Calculated properties

PBE run on HfZrGe2O8 (Pm) finished: effective mass of electrons = 0.85 m_0
PBE run on GeSi4C (Cm), (0 1 0) surface plane, film thickness 7.2 Å finished: IP = 4.91 eV
PBEsol run on Ru3Rh (Pmmn), (010) surface, 4.3 Å film (remark: doubtful: it includes the strain energy of another functional's geometry) finished: surface energy γ = 2.86 J/m^2
PBE run on NbWS4, two-dimensional crystal finished: E_vac − EF = 5.93 eV
r²SCAN run on 4H-zinc selenide, (10-10) surface plane, film thickness 6.9 Å finished: IP = 5.88 eV [lab value: ZnSe (phase not stated): ionisation energy 6.82 eV (photothreshold)]
PBEsol run on lithium zinc antimonide (P6_3mc), (11-20) surface plane, film thickness 8.7 Å finished: calculated minimum vertical band gap = 0.896 eV
PBE run on WMoCuAl5 (P4/mmm), Mo(Al) (q = 0) (next to 8 Al and 4 W), 32-atom host supercell, chemical potentials taken from the elemental phases finished: E_f = 1.29 eV
r²SCAN run on niobium digermanide (I4/mmm), (0 0 1) surface plane, film thickness 12.7 Å (remark: doubtful: it includes the strain energy of another functional's geometry) finished: surface energy γ = 1.22 J/m^2
r²SCAN run on SiO2 (Cc), (010) surface, 13.1 Å film finished: electron affinity (EA) = 4.31 eV [lab value: SiO2 (phase not stated): electron affinity 0.9 eV]
r²SCAN run on HfSnO4 (Cmmm) finished: calculated minimum vertical band gap = 3.048 eV
LDA run on niobium phosphide (I4_1md), (1 1 0) surface plane, film thickness 10.5 Å finished: surface energy γ = 2.64 J/m^2
PBEsol run on ordered In0.75Ga0.25P (Pm) finished: shear modulus (VRH average) = 35.30 GPa, Young's modulus E in the Hill approximation = 90.66 GPa, Hill-averaged Poisson ratio = 0.284, empirically predicted hardness HV = 5.330 GPa, longitudinal wave speed cL in a polycrystal = 5.014 km s⁻¹, shear sound speed (polycrystalline) = 2.753 km s⁻¹
PW91 run on TiNbGa2 (Pmmm), (1 1 0) surface plane, film thickness 9.1 Å finished: electronic DOS in a window of about ±0.2 eV centered on the Fermi energy = 0.820 states/eV per atom
PBE run on InAlN2 (R3m) finished: lattice parameter a = 3.329 Å, cell length c = 16.53 Å
LDA run on lead sulfide (P6_3mc), (10-10) surface plane, film thickness 3.6 Å finished: electron affinity (EA) = 3.88 eV [lab value: PbS (Fm-3m): electron affinity 4.6 eV (300 K)]
PET-OMat-S (machine-learned potential) run on cubic cadmium sulfide (F-43m), (1 1 0) surface plane, film thickness 10.4 Å finished: surface energy γ = 0.36 J/m^2
PBEsol run on Ca6MnN5 (P63/mcm), neutral F interstitial, 24-atom cell, from the pure elements finished: E_f = -4.17 eV
PBE+D3(BJ) run on Sb3GaSe4Te2, two-dimensional crystal (remark: doubtful) finished: IP = 5.07 eV
PBEsol run on AlBN2, slab cut parallel to the (11-20) plane, thickness ≈ 7 Å, indices referred to the ordered cell finished: electron affinity (EA) = 2.54 eV
r²SCAN run on MgZnSSe (P3m1) finished: formation energy from the elements = -1.19 eV atom⁻¹
HSE06 run on ordered Ta0.5Nb0.5N (Imm2), (0 1 0) surface plane, film thickness 7.2 Å finished: E_vac − EF = 4.77 eV
RPBE run on In2BAs3 (Imm2), (100) surface, 3.9 Å film finished: calculated minimum vertical band gap = 1.360 eV
PBE run on calcium zirconium sulfide (R32) finished: mean atomic volume = 24.1 Å³ per atom
PBE+D3(BJ) run on Ge3Si3P4As2 (Cm), two-dimensional crystal, 1L nanosheet (remark: doubtful) finished: electron affinity (EA) = 3.90 eV